When the gas-phase dissociative ionization e⁻ + MoCl3(NMe2) → MoCl2(NMe2) + Cl⁺ + 2 e⁻ is calculated with ωB97M-V//ωB97X-D3(BJ) (remark: not checked against measurements), the thermochemical threshold at 0 K is 16.37 eV.

We ran PBE0-D3(BJ)//ωB97X-D3(BJ) on the gas-phase dissociative ionization e⁻ + Ti(OiPr) → Ti + OiPr⁺ (rearranged) + 2 e⁻ (remark: not checked against measurements; a ground state's spin is unsure) and found that its thermochemical threshold at 0 K is 9.86 eV.

We ran B2GP-PLYP-D3(BJ)//ωB97X-D3(BJ) on the gas-phase dissociative ionization e⁻ + SiH3(NEtMe) → SiH3⁺ + NEtMe + 2 e⁻ (remark: not checked against measurements) and found that its thermochemical threshold at 0 K is 11.78 eV.

We ran ωB97M-V//ωB97X-D3(BJ) on dissociative ionization of gaseous AlCl3 into AlCl2 + Cl⁺ + 2 e⁻ by electron impact (remark: not checked against measurements) and found that its thermochemical threshold at 0 K is 18.00 eV.

When Cl atom elimination from GeHF2Cl upon gas-phase electron capture to leave the GeHF2⁻ anion is calculated with B2GP-PLYP-D3(BJ)//ωB97X-D3(BJ) (remark: not checked against measurements), the thermochemical threshold at 0 K is 1.51 eV.

We ran r2SCAN-D4//ωB97X-D3(BJ) on the reaction GaClBr2(g) + e⁻ → GaClBr⁺(g) + Br(g) + 2e⁻ (remark: not checked against measurements) and found that its thermochemical threshold at 0 K is 11.60 eV.

When the gas-phase dissociative electron attachment e⁻ + ZrMe3 → ZrMe2 + CH3⁻ is calculated with B2GP-PLYP-D3(BJ)//ωB97X-D3(BJ) (remark: not checked against measurements; a ground state's spin is unsure), the thermochemical threshold at 0 K is 3.21 eV.

When the reaction CH3CF3(g) + e⁻ → CH3CF2⁺(g) + F(g) + 2e⁻ (parent molecule: 1,1,1-trifluoroethane) is calculated with B2GP-PLYP-D3(BJ)//ωB97X-D3(BJ) (remark: this method's mean absolute error is over its lab check's limit), the thermochemical threshold at 0 K is 13.08 eV.